Simulation summary

Q: What does vdW-DF-cx give for GeScSbSe4 (space group R3m)?
A: The E_f is -0.5 eV per atom.